Task: estimate the result of a mean-field microkinetic model on r2SCAN+rVV10//rev-vdW-DF2 (worse than guessing on published processes) for thermal ALD of HfN on Hf/N-terminated HfN(100) from HfBr4, then (CH3)2NNH2 (doses: 10 Pa for 2 s then 100 Pa for 10 s, with 5 s purges) (remark: this model missed its lab check; the model lacks some of a nitride's states, so a lack of growth may be false; no growth of HfN; that may be false, as this functional puts deposition too far uphill).
Answer: net per-cycle Hf growth at 100 °C 0.00 atoms/nm², net per-cycle N growth at 100 °C 0.00 atoms/nm², net per-cycle Hf growth at 200 °C 0.00 atoms/nm², net per-cycle N growth at 200 °C 0.00 atoms/nm², net per-cycle Hf growth at 300 °C 0.00 atoms/nm² and net per-cycle N growth at 300 °C 0.00 atoms/nm²

Task: estimate the harmonic transition-state theory on r2SCAN+rVV10//rev-vdW-DF2 result for HCOOH* → COOH* + H* on Ru(0001) at a MeCp precoverage of 1.9 nm⁻² (slab cell with a surface area of 1.59 nm²) (remark: the same calculation in rev-vdW-DF2 missed its lab check on clean surfaces' barriers).
Answer: decadic logarithm of the forward rate coefficient in s⁻¹ at 200 °C 12.8, decadic logarithm of the forward rate coefficient in s⁻¹ at 300 °C 12.8, decadic logarithm of the forward rate coefficient in s⁻¹ at 400 °C 12.7 and log10 of the backward rate constant in site⁻¹ s⁻¹ at 300 °C and unit coverages 2.7

Q: What does HISS give for a C dangling bond (backed by three C, a C on a Si site of the top layer) with added S near the interface of SiO2 on the polar faces of 4H-SiC (model 4) (1.1 Å inside 4H-SiC from interface 1, SiO2/4H-SiC on the (0001) Si face) (remark: one site in one model; a lower structure may be missing; its depth differs with its charge; the same calculation in HSE06 missed its lab check)?
A: The (0/-1) charge transition level above the VBM of 4H-SiC is 2.62 eV.

Task: estimate the r2SCAN result for an O atom (bonded to 1 In and 2 Ga; to 2 In and 2 Ga without the defect; 3.75 Å from the defect) at an O vacancy holding one H (charge +1; as H on metal; the missing O was bonded to 1 In and 2 Ga; nearest metals Ga at 1.8 Å, In at 2.3 Å, Ga at 3.0 Å, Ga at 3.6 Å and Ga at 3.7 Å) in amorphous indium gallium oxide with an atomic In:Ga ratio of 1:5 (remark: such values missed their lab check; a learned potential made the glass; includes a lasting rearrangement of the glass).
Answer: C_Q(¹⁷O) 4.83 MHz and EFG tensor asymmetry 0.48

Q: What does HSE06 give for the Al-Al pair (Al_Si–Al_Si) in Si (net spin moment: 0 μB for charge 0, 1 μB for charge -1) (remark: such energies were too low in their lab check)?
A: The vertical PL energy, conduction band electron captured by the defect at q = 0 is 0.35 eV, the vertical defect-to-conduction-band transition energy, initial charge -1 is 0.87 eV, the vertical emission energy for radiative hole capture at charge state -1 is 0.27 eV and the vertical optical ionization energy, hole to the valence band, initial charge state 0 is 0.79 eV.

Q: What does RPBE give for the Ti-terminated C49 TiSi2(010) / 7 atomic planes of Ta-terminated rock-salt TaN(111) / Ti-terminated C49 TiSi2(010) junction (stacking sequence from the bottom, 8:12:8 surface-cell match, coherency strain at most 2.9%, relative azimuthal rotation of close-packed rows between neighbours 11° then 11°) (remark: the same calculation in r2SCAN missed its lab check; an idealized interface)?
A: The W_adh of the upper TiSi2 on TaN is 3.59 J/m².

Q: What does r2SCAN on r2SCAN+rVV10 geometries give for one Ne atom in amorphous Al3O3N (at one cell's lowest site, centred 2.24 Å from the nearest atom of the undisturbed glass, closest contact Ne to O 2.38 Å) (remark: not checked against measurements; a learned potential made the glass)?
A: The E(host + dissolved gas) − E(host) − E(free gas) is 0.97 eV.

Q: What does r2SCAN give for layered hexagonal (held flat) GaN with Ca on 16.7% of the cation sites and Hf on 16.7% of the cation sites (clamped to the wurtzite phase's (0001) plane at -2% biaxial strain, one quasi-random Ga32Ca8Hf8N48 cell) (remark: the same calculation in HSE06 missed its lab check)?
A: The calculated band-gap energy (counting any defect levels) is 1.8 eV.

Task: estimate the RPBE on r2SCAN+rVV10 geometries result for one Cd atom on free-standing monolayer 1T-ZrS2 with two S vacancies, one in each face and as close as they can be (remark: the same calculation in r2SCAN+rVV10 missed its lab check; the empty opening is metastable).
Answer: E_sheet + E_free atom − E_sheet+atom at the most stable site 0.37 eV, transition-state energy relative to the isolated atom, for passage through the sheet 1.49 eV, most favorable site energy, adatom on the perfect sheet as reference -0.59 eV and saddle-point energy for permeation through the sheet, relative to an adatom on the pristine sheet 1.27 eV

Q: What does r2SCAN give for Ta on W's site next to interstitial H in 2H-WSe2 (space group P63/mmc) (2H polytype, at the measured lattice, charge 0, C2v symmetry, local vibrational mode: the 2nd highest of 3)?
A: The fraction of the mode's kinetic energy localized on the defect's H atom is 1 and the angle of the mode eigenvector to the crystallographic c axis at the defect's hydrogen atom is 90 °.

Q: What does optB88-vdW//rev-vdW-DF2 give for Pt(cyclo[CH2CH2CHCHCH2CHCHCH])(CH3)2 adsorbed on Pt(111) (remark: the same calculation in rev-vdW-DF2 missed its lab check; an adsorbate's ring lies on the surface, and has nearly left its metal)?
A: The formation energy relative to Pt(s), CH4(g) and H2(g) is 7.73 eV.

Q: What does harmonic transition-state theory on optB88-vdW//rev-vdW-DF2 give for the surface reaction SiH2I2_ad → SiH2I_ad + I_ad on Si-terminated WSi2(112) (tetragonal phase) in the presence of 6.4 coadsorbed Br per nm² (slab cell with a surface area of 1.24 nm²) (remark: the same calculation in rev-vdW-DF2 missed its lab check on clean surfaces' barriers; the surface itself rearranges; the layer has a lower arrangement that the search missed; the layer rearranges into a higher form than its reference, and a lower one may exist)?
A: The decadic logarithm of the forward rate coefficient in s⁻¹ at 200 °C is -8.1, the decadic logarithm of the forward rate coefficient in s⁻¹ at 300 °C is -4.6 and the decadic logarithm of the forward rate coefficient in s⁻¹ at 400 °C is -2.1.

Task: estimate the PW6B95-D3(BJ)//ωB97X-D3(BJ) result for the product complex of the gas-phase protolysis RhCp(CO)2 + HBr → RhBr(CO)2 + CpH (calculated as a singlet) (remark: not checked against measurements).
Answer: enthalpy at 298 K with respect to the infinitely separated reactants -31.4 kJ mol⁻¹

Q: What does PBEsol give for the band of the antisymmetric Ga-N stretch of N bonded to three Ga and Si (the higher in wavenumber of 2 such; one mode per cell) at the reacting site after the step SiMe3(NMe2) → SiMe3* + NMe2* on bare GaN(10-10) surface with no adsorbates (1.0 nm² per periodic cell) (remark: not checked against measurements; the product may have lower forms; rough, from few k-points)?
A: The in-plane IR intensity per cell (x + y) is 380 km/mol.

Task: estimate the RPBE on rescaled r2SCAN geometries result for C at an interstitial site (C_i) in Al3Ni2 (space group P-3m1, trigonal) (stablest configuration, C reservoir: diamond) (remark: not checked against measurements).
Answer: energy of solution ΔE_sol (ZPE not included) 2.68 eV

Q: What does binary-encounter-Bethe (BEB) theory on G0W0 levels//ωB97X-D3(BJ) give for gaseous Hf(OMe)3(OSiMe3) (name: trimethoxo(trimethylsiloxo)hafnium) (remark: not checked against measurements)?
A: The total electron-impact ionization cross section at 100 eV is 33.2 Å², the total electron-impact ionization cross section at 200 eV is 26.7 Å², the total electron-impact ionization cross section at 500 eV is 15.9 Å² and the total electron-impact ionization cross section at 1000 eV is 9.66 Å².